First-principles data

crystal, symmetry, case, theory, remark, result
regular Si-Si bond with added NH near the interface of Si4O5N2 on Si(001), -, 0.1 Å into the a-Si4O5N2 from interface 2, DFT-HSE06, one site in one model; the passivant doesn't stay bonded at the defect; the defect moves or rebonds away from this site, net spin moment (charge state 0) 0.00 μB
amorphous 5:1:3 indium-gallium-zinc oxide, -, "Ga atom (bonded to 5 O; 3.51 Å from the defect) at an O vacancy with one H 3.8 Å away (charge -1; as H on metal; the missing O was bonded to 1 Ga and 2 Zn; the metals nearest to the vacant site are In at 1.6 Å, In at 1.8 Å, Zn at 1.9 Å, Zn at 3.5 Å and In at 3.6 Å)", DFT-r2SCAN, "not checked against measurements; a learned potential made the glass; it may ionize in a larger cell; metals trap two of the electrons, and in HSE06 such forms are almost never as stable as charge +1; without the cell's charged background, about 0.2 eV higher per unit of positive charge; with the core hole its sign may differ", initial-state Ga 1s binding-energy shift (relative to its element's mean in the defect-free film) 0.11 eV; initial-state Ga 1s binding-energy shift (relative to the same atom without the defect) -0.10 eV
"substitutionally O-doped InAlP2 (P-4m2, 3.12% of P sites, 6.8×10²⁰ cm⁻³)", -, "ordered alloy phase, periodic dopants in the neutral charge state, undoped r2SCAN lattice vectors, spin-orbit effects omitted", TASK on r2SCAN geometries, not checked against measurements, calculated mean energy of the second-lowest minority-spin impurity band in the gap (above the valence band edge) 2.68 eV; calculated bottom of the second-lowest minority-spin impurity band in the gap (above the valence band edge) 2.36 eV; calculated top of the second-lowest minority-spin impurity band in the gap (above the valence band edge) 2.85 eV; filling of the second-lowest minority-spin impurity band in the gap 0.0 %; share on O of the second-lowest minority-spin impurity band in the gap 2 %; share on O's neighbors of the second-lowest minority-spin impurity band in the gap 39 %
amorphous 3:1:2 indium-gallium-zinc oxide, -, "O atom (bonded to 3 In; 2.83 Å from the defect) at interstitial H (charge -1; as a hydroxyl; nearest metals Ga at 2.6 Å, In at 2.7 Å, In at 2.7 Å, Zn at 2.8 Å and Zn at 2.8 Å)", HSE06 on r2SCAN geometries, "such values missed their lab check; a learned potential made the glass; metals trap two of the electrons, and in HSE06 such forms are almost never as stable as charge +1; includes a lasting rearrangement of the glass", quadrupole coupling C_Q of ¹⁷O 5.09 MHz
"MoSe2 (2H polytype, P63/mmc) containing 6.7×10²⁰ Re atoms per cm³ on 4.17% of its Mo lattice sites", -, "neutral dopants periodically arranged in the layered bulk, cell fixed to the undoped r2SCAN+rVV10 one, spin-orbit interaction omitted", LAK on r2SCAN+rVV10 geometries, the same calculation in HSE06 missed its lab check; the sampled k-points may miss some valleys, optical effective mass of the electrons 0.688 m_e; unscreened plasma energy 1.16 eV
NH2O⁻ attack on a GeH3-SiH3 cluster representing SiGe with Ge–Si bond rupture in aqueous medium, -, "3 extra explicit H2O, [etchant] = 1 M, direct route, no adduct", ωB97M-V/C-PCM//B3LYP-D4, this method missed its lab check; ωB97M-V's barriers for Ge and SiGe are far above those from measured etch rates, "Gibbs energy barrier at 25 °C (largest rise from the reactants or any minimum reached first) 118.5 kJ/mol; log10 of the Eyring rate per bond in s⁻¹ (25 °C, 1 mol/L of etchant) -8.0"
uncovered (111) face of iridium, -, "C atom (bonded to 3 H and C) of intact adsorbed HNEtMe, adsorption density 0.98 nm⁻²", PBEsol ΔSCF on r2SCAN+rVV10 geometries, not checked against measurements, "core-level C 1s binding-energy shift (relative to C bonded to 3 H and C in gaseous HNEtMe, after adding the adsorbate-free surface's work function) -0.60 eV"
orthorhombic Hf0.5Zr0.5O2 between W(001) electrodes with 6.0 more O per nm², -, Zr atom (bonded to 6 O at 2.07 to 2.25 Å and 1 F at 2.13 Å; bonded to the added F; 2.8 Å into the orthorhombic Hf0.5Zr0.5O2 from the electrode's outer plane that the polarization points towards) at F on O's site (2.4 Å into the orthorhombic Hf0.5Zr0.5O2 from the electrode's outer plane that the polarization points towards) in a stack, r2SCAN ΔSCF, "atoms' shifts narrowly missed their lab check; one small model of the interface; the stack has a lower, rebuilt form; without the defect, a final state screened by an electron from the metal, up to 1 eV under the poorly screened one; a final state screened by an electron from the metal, up to 1 eV under the poorly screened one", core-level Zr 3d binding-energy shift (relative to the same atom without the defect) 0.14 eV
interstitial O near the interface of amorphous Al2O3 on bixbyite In2O3(001), -, "2.7 Å into the amorphous Al2O3 from interface 2, bonded to 1 Al + 1 In + 1 O at charge +2, bonded to 2 Al + 2 In at charge -2, Fermi level at the VBM of bixbyite In2O3, against O2 molecules", DFT-HSE06, one site in one model; the defect moves or rebonds away from this site; not converged with the cell's size; its depth differs with its charge; not checked against measurements, formation energy (charge -1) 3.50 eV
pristine (10-10) surface of wurtzite ZnO, -, "ordered monolayer of the alcohol C10H5F17O (R-OH → RO* + H*, R = 1H,1H,2H,2H-perfluorodecyl, H* on a surface anion), packing density 2.39 molecules/nm², 2 per supercell", BEEF-vdW on rev-vdW-DF2 geometries, "not checked against measurements; protons moved, so the layer isn't quite the equation's product", "reaction energy per molecule (from the uncoated surface and the gas, negative if favourable) -1.92 eV"
β-ZrF4 (100) surface, -, "ligand transfer F* + CH3COOH → CH3COO* + HF, which hands CH3COO to a top Zr atom (originally bonded to 6 F), A = 1.54 nm² per surface cell", r2SCAN+rVV10, -, Bader charge of the reacting Zr atom at the transition state 2.88 e; Bader charge of the reacting F atom at the transition state -0.76 e; Bader charge of the reacting H atom at the transition state 0.77 e
single Ir adatom on 3%-biaxially-tensile-strained monolayer WS2, -, -, r2SCAN+rVV10, -, distance to the nearest S atom (at the easiest hop's saddle) 2.08 Å; height above the clean surface's outermost atom (at the easiest hop's saddle) 1.75 Å; Bader charge (at the easiest hop's saddle) 0.03 e; magnitude of its Hirshfeld spin moment (at the easiest hop's saddle) 0.93 μB
ZrSiO4, I41/amd, "vacancy of O next to interstitial H, charge 0, spin 1/2, about Cs symmetry, nucleus: Si with 4 O at 1.63 Å, 3.62 Å from the atom with the most spin", DFT-HSE06, this charge is never the stable one; the isotropic part lacks core polarization, isotropic ²⁹Si hyperfine coupling a -33.6 MHz; axial ²⁹Si hyperfine coupling b (A∥ = a + 2b) -0.81 MHz
"SiC (polytype 3C, space group F-43m, dopant Mg, C-site dopant occupancy 3.12%, concentration 1.5×10²¹ cm⁻³)", -, "ordered doping, neutral 3m-symmetry centers, lattice parameters constrained to undoped r2SCAN values, excluding spin-orbit coupling", HSE06 on r2SCAN geometries, "not checked against measurements; another form is close in energy, and other methods may prefer it", shift of the valence band edge on doping (aligned at the host's cores) -0.182 eV; spectral weight kept by the valence band edge 79 %; share of the valence band edge on Mg 0.3 %; shift of the conduction band edge on doping (aligned at the host's cores) 0.013 eV; spectral weight kept by the conduction band edge 88 %; share of the conduction band edge on Mg 2.9 %
amorphous In-Ga-Zn oxide (In:Ga:Zn = 1:4:1), -, "In atom (bonded to 6 O; 3.35 Å from the defect) at interstitial H (charge -1; as a hydroxyl; nearest metals Ga at 2.2 Å, Ga at 2.7 Å, Ga at 2.7 Å, Ga at 2.8 Å and In at 3.0 Å)", HSE06 on r2SCAN geometries, "such values missed their lab check, which had only other elements; a learned potential made the glass; metals trap two of the electrons, and in HSE06 such forms are almost never as stable as charge +1; includes a lasting rearrangement of the glass", quadrupole coupling C_Q of ¹¹⁵In 142 MHz
HfZrO4, Pc, "W on Hf's site next to Y on Hf's site, an ordered alloy, in its lowest form at each charge", DFT-r2SCAN, its two charges lie on unlike sites or axes; not checked against measurements, transition level above valence band (0/-1) 2.99 eV; pressure coefficient of the transition level's height above the valence band (0/-1) 13 meV/GPa; pressure coefficient of the transition level's depth below the conduction band (0/-1) 0 meV/GPa
vapor-phase reaction of the amidinate Ir(Me-amd)(CO)2 with CH3OH yielding IrH(Me-amd)(CH3O)(CO)2, -, "Me-amd: N,N'-dimethylacetamidinate", PBE0-D3(BJ)//ωB97X-D3(BJ), the same calculation in ωB97M-V missed its lab check on activation energies, "activation enthalpy at 298 K (from separated reactants, singlet path) 147.1 kJ/mol"
"GaAs(100)-(2×2), ending in As-S pairs", -, "recoil ejection of S from the surface, one trajectory following a 7.263 eV push of S directly away from the surface along its normal, 2 S-Ga and 1 S-As bonds holding it, 0.35 Å beneath the uppermost atom, 1.28 nm² cell at 0 K", r2SCAN molecular dynamics, -, gain in potential energy (at 93.7 fs) 5.59 eV; gain in potential energy (at 117.76 fs) 5.62 eV; gain in potential energy (at 142.9 fs) 5.63 eV
"fluorinated beta-Ga2O3(010), 11.6 F/nm²", -, "ligand transfer F* + SiCl(CH3)3 → Cl* + SiF(CH3)3, which hands Cl to a top Ga atom (originally bonded to 3 F and 2 O), A = 1.37 nm² per surface cell", HSE06-D3(BJ)//r2SCAN+rVV10, "not checked against measurements; the surface is metastable, as it has a lower form", "adsorption energy before reaction (negative if bound) -0.99 eV; reaction energy (from the separated reactants to the separated products) -0.83 eV; reaction energy (from the separated reactants to the adsorbed products, before desorption) -1.67 eV; desorption energy of the gaseous product 0.84 eV"
o-HfO2, "Pca21, no. 29", "titanium-zirconium pair (Ti_Hf–Zr_Hf), charge -2, spin 1, about C1 symmetry, nucleus: Ti with 7 O at 2.15 to 2.40 Å, part of the defect and with the most spin", PBEsol on HSE06 geometries, "transition-metal guests' couplings missed their lab check; much of the isotropic part may be the PAW potential's error; the electron may be partly the host's own; the orbital term is left out, and may be large", isotropic ⁴⁷Ti hyperfine coupling a 29.6 MHz
amorphous indium-gallium oxide (2:1 In:Ga), -, "O atom (neighbours Ga at 2.03 Å (which has 5 O), In at 2.08 Å (4 O), In at 2.14 Å (6 O); 2.39 Å from the defect) at an O vacancy (charge +2; the missing O was bonded to 4 In; nearest metals In at 2.2 Å, In at 2.4 Å, In at 2.6 Å, In at 2.7 Å and In at 3.5 Å)", r2SCAN with a full core hole, such values missed their lab check; a learned potential made the glass, shift of the onset of the O K-edge absorption (relative to the same atom without the defect) -0.51 eV; shift of the centroid of the O K-edge absorption (relative to the same atom without the defect) -0.32 eV
α-cristobalite SiO2(101) surface with 4.9 single silanol groups per nm², -, "surface O atom (bonded to H and Si, and to W of the adsorbate; 0.1 Å above the adsorbate-free surface's top heavy atom) beside the adsorbed product of the step W(CO)6 → W(CO)5* + CO, adsorption density 0.61 nm⁻²", PBEsol ΔSCF on r2SCAN+rVV10 geometries, "its lab check passed, but had no case like this; the product may have lower forms", "core-level O 1s binding energy (from the vacuum level of the adsorbate-free surface, calibrated to one measured line) 539.23 eV; core-level O 1s binding-energy shift (relative to the substrate's own line) 1.29 eV"
the reaction 2 NiCp2(g) + 3 Al(CH3)3(g) → Ni2Al3(s) + 69/14 CpH(g) + 61/14 CH4(g), -, -, CCSD(T) with measured sublimation enthalpies and rev-vdW-DF2's formation energy of the solid, -, reaction enthalpy at 298 K -3.67 eV
adsorbate-free hexagonal La2O3(0001) surface, -, "ligand transfer O* + SOCl2 → O-SOCl* + Cl*, which hands Cl to a top La atom (originally bonded to 6 O), A = 1.20 nm² per surface cell", transition-state theory on ωB97M-V//r2SCAN+rVV10, not checked against measurements; a lower path may exist, "log10 of the rate constant of crossing the barrier in s⁻¹ (from the adsorbed state, 150 °C) 11.5; log10 of the rate constant of crossing the barrier in s⁻¹ (from the adsorbed state, 250 °C) 11.6; log10 of the rate constant of crossing the barrier in s⁻¹ (from the adsorbed state, 350 °C) 11.7"